Computed values

Compound, Case, Method, Remark, Result
amorphous SiBCN with 8% H (modelled as Si28B24N54C8H10), "one NH3 molecule, at one cell's lowest site, centred 1.88 Å from the nearest atom of the undisturbed glass, closest contact N to B 1.57 Å, at rest", r2SCAN+rVV10, "the glass is a bond-switching model; for the intact gas, which may also react with the glass", "highest harmonic frequency of the guest (host atoms fixed) 3510 1/cm; rigid-host harmonic frequency ω of guest mode 2 (in descending order of frequency) 3220 1/cm; harmonic vibrational frequency of the guest's 3rd highest mode with the glass atoms frozen 3070 1/cm; ω_harm of the guest (4th highest mode, fixed host) 1630 1/cm; ω_harm of the guest (5th highest mode, fixed host) 1570 1/cm; ω_harm of the guest (6th highest mode, fixed host) 1390 1/cm"
amorphous carbon-doped silicon oxide (SiCOH) with a methyl/Si molar ratio of one third (represented by Si30C10O55H30), "one CH4 molecule, solute at rest in its lowest-energy site in one amorphous cell, centred 2.55 Å from the nearest atom of the solute-free host, minimum solute–host separation r(H–H) = 2.41 Å", r2SCAN+rVV10, the glass is a bond-switching model, "highest harmonic frequency of the guest (host atoms fixed) 3140 1/cm; rigid-host harmonic frequency ω of guest mode 2 (in descending order of frequency) 3140 1/cm; harmonic vibrational frequency of the guest's 3rd highest mode with the glass atoms frozen 3130 1/cm; ω_harm of the guest (4th highest mode, fixed host) 3010 1/cm; ω_harm of the guest (5th highest mode, fixed host) 1540 1/cm; ω_harm of the guest (6th highest mode, fixed host) 1540 1/cm"
CH2-bridged OSG (SiCOH) with CH2 at 25% of the bridging sites (modeled as Si32C16O48H32), "one CH4 molecule, solute at rest in its lowest-energy site in one amorphous cell, centred 3.17 Å from the nearest atom of the solute-free host, minimum solute–host separation r(H–H) = 2.69 Å", r2SCAN+rVV10, the glass is a bond-switching model, "ω_harm of the guest (7th highest mode, fixed host) 1320 1/cm; ω_harm of the guest (8th highest mode, fixed host) 1310 1/cm; ω_harm of the guest (9th highest mode, fixed host) 1300 1/cm; ω_harm of the guest (10th highest mode, fixed host) 170 1/cm; ω_harm of the guest (11th highest mode, fixed host) 150 1/cm; ω_harm of the guest (12th highest mode, fixed host) 120 1/cm"
amorphous Si4O5N2, "one CO2 molecule, at one cell's lowest site, centred 2.72 Å from the nearest atom of the undisturbed glass, closest contact C to O 2.74 Å, at rest", r2SCAN+rVV10, "a learned potential made the glass; for the intact gas, which may also react with the glass", "highest harmonic frequency of the guest (host atoms fixed) 2400 1/cm; rigid-host harmonic frequency ω of guest mode 2 (in descending order of frequency) 1350 1/cm; harmonic vibrational frequency of the guest's 3rd highest mode with the glass atoms frozen 630 1/cm; ω_harm of the guest (4th highest mode, fixed host) 630 1/cm; ω_harm of the guest (5th highest mode, fixed host) 150 1/cm; ω_harm of the guest (6th highest mode, fixed host) 130 1/cm"
a-SiO2, "one CO2 molecule, most stable site in a single supercell, center 3.09 Å from the nearest unperturbed host atom, shortest guest–host distance d(C–O) = 3.06 Å, static", r2SCAN+rVV10, a learned potential made the glass, "highest harmonic frequency of the guest (host atoms fixed) 2400 1/cm; rigid-host harmonic frequency ω of guest mode 2 (in descending order of frequency) 1350 1/cm; harmonic vibrational frequency of the guest's 3rd highest mode with the glass atoms frozen 640 1/cm; ω_harm of the guest (4th highest mode, fixed host) 640 1/cm; ω_harm of the guest (5th highest mode, fixed host) 90 1/cm; ω_harm of the guest (6th highest mode, fixed host) 70 1/cm"
"a-SiCN:H (39 at.% H, Si36N22C28H54)", "one NH3 molecule, saddle point at a single cell's diffusion bottleneck, whose center is 1.9 Å from the closest atom of the guest-free glass, closest contact d(N–H) = 2.02 Å", r2SCAN+rVV10, the glass is a bond-switching model, "highest harmonic frequency of the guest (host atoms fixed) 3580 1/cm; rigid-host harmonic frequency ω of guest mode 2 (in descending order of frequency) 3540 1/cm; harmonic vibrational frequency of the guest's 3rd highest mode with the glass atoms frozen 3420 1/cm; ω_harm of the guest (4th highest mode, fixed host) 1650 1/cm; ω_harm of the guest (5th highest mode, fixed host) 1630 1/cm; ω_harm of the guest (6th highest mode, fixed host) 1100 1/cm"
"a-SiCN:H (21 at.% H, Si46N32C26H28)", "one Ne atom, at the saddle point in the ring of 11 Si, 5 C and 6 N atoms forming one cell's bottleneck, centered 1.83 Å from the closest atom of the undeformed glass, with a closest contact of 1.97 Å between Ne and H", r2SCAN+rVV10, the glass is a bond-switching model, highest harmonic frequency of the guest (host atoms fixed) 230 1/cm; rigid-host harmonic frequency ω of guest mode 2 (in descending order of frequency) 120 1/cm
a-AlN, "one N2 molecule, solute at rest in its lowest-energy site in one amorphous cell, centred 2.19 Å from the nearest atom of the solute-free host, minimum solute–host separation r(N–N) = 2.27 Å", r2SCAN+rVV10, "a learned potential made the glass; for the intact gas, which may also react with the glass; the gas is partly an ion, which semilocal DFT favours", "highest harmonic frequency of the guest (host atoms fixed) 2230 1/cm; rigid-host harmonic frequency ω of guest mode 2 (in descending order of frequency) 410 1/cm; harmonic vibrational frequency of the guest's 3rd highest mode with the glass atoms frozen 380 1/cm; ω_harm of the guest (4th highest mode, fixed host) 330 1/cm; ω_harm of the guest (5th highest mode, fixed host) 250 1/cm; ω_harm of the guest (6th highest mode, fixed host) 140 1/cm"